First-principles data

With HSE06@PBE, we obtain for Al2B2N3As (space group Pmm2) (at 4 GPa) a calculated bandgap energy of 1.36 eV.